HSE06-D3(BJ)//r2SCAN+rVV10 run on dried amorphous SiO2, with strained, exposed Si and 1.4 free OH per nm², reaction O-H* + SiH3(NiPr2) → O-SiH3* + HNiPr2 (first ligand exchange), 1.45 nm² cell (remark: one patch of a glass that a learned potential made) finished: calculated HOMO–LUMO gap of the thin slab before reaction (including surface states) = 6.89 eV, pre-reaction HOMO level of the slab relative to E_vac = -8.95 eV, slab LUMO energy relative to vacuum before the reaction step = -2.05 eV, calculated transition-state bandgap of the thin slab with surface states included = 5.44 eV, calculated E_gap (thin slab, incl. surface states, after reaction, any gas product removed) = 6.86 eV, vacuum-referenced highest occupied level of the reacted slab once any volatile product has desorbed = -8.82 eV